formula & symmetry & system & method & remark & result \\
\hline
K2PdCd2Cl8 & C2/m & - & r2SCAN meta-GGA & - & lowest zone-centre optic mode frequency (negative when imaginary) -64.15 1/cm \\
HfZr$_{2}$NbS$_{8}$ & C222 & - & MS1 & - & volume 23.2 A^3/atom \\
CuInSnTeSe$_{3}$ & P1 & under uniaxial strain of +2.4% in the [010] direction, other dimensions fixed & r2SCAN meta-GGA & - & E$_{strain}$ 2.147 meV atom⁻¹; σ (uniaxial, tension positive) 1.098 GPa \\
CaMgGa$_{2}$Al & I-4m2 & - & DFT (PBEsol) & - & DOS within ~0.2 eV of E$_{F}$ 0.247 states/eV per atom; G$_{H}$ 43.18 GPa; VRH Young's modulus 103.5 GPa; elastic stiffness coefficient c$_{11}$ 104.6 GPa; elastic stiffness coefficient c$_{12}$ 35.84 GPa; elastic stiffness coefficient c$_{13}$ 25.31 GPa \\
AgPbOBr & P4/nmm & under 3 GPa pressure & HSE06 hybrid DFT & - & calculated lowest direct band-gap energy E$_{dir}$ 1.436 eV \\
Cu$_{7}$Ge & Fm-3m & - & rSCAN & - & calculated band gap 0.00 eV \\
AlVNb$_{2}$O$_{8}$ & Cm & AFM, alternating (001) planes & r2SCAN meta-GGA & - & net magnetic moment μ 0.00 μ_B/atom \\
CuTe$_{5}$ & Cmmm & - & r2SCAN meta-GGA & - & volume 30.8 A^3/atom \\
Nb$_{2}$TaSiGe$_{5}$ & C2 & - & r2SCAN meta-GGA & - & density ρ 8.827 g/cm^3; average nearest-neighbor distance 2.633 angstrom; lattice parameter along the a axis 4.946 angstrom; b-axis length 8.565 angstrom; unit cell dimension c 6.733 angstrom; conventional-cell β 90.08 degrees \\
CsH$_{3}$Cd$_{2}$S$_{2}$O$_{10}$ & C2/m & - & HSE06 hybrid DFT & - & calculated band gap 4.96 eV \\
Zr$_{3}$GeO$_{8}$ & I-42m & under 3 GPa pressure & HSE06 hybrid DFT & - & calculated band gap 5.79 eV \\
SrNiZnSi & R3m & - & DFT (PBEsol) & - & calculated band gap 0.00 eV \\
RbMgCuTe2 & I-4m2 & +3% uniaxial strain along [110], other dimensions held & OFR2 & doubtful & directional harmonic mean hole mass ⟨1/m$_{h}$*⟩⁻¹ 0.678 m₀ \\
RhIn$_{2}$ & Fm-3m & - & DFT (PBEsol) & - & enthalpy of formation -0.31 eV atom⁻¹ \\
K2RuF6 & P-3m1 & - & r2SCAN meta-GGA & - & volume 14.5 A^3/atom \\
Ti$_{3}$Fe$_{2}$Pd & P4/mmm & - & HSE06 hybrid DFT & - & DOS within ~0.2 eV of E$_{F}$ 0.255 states/eV per atom \\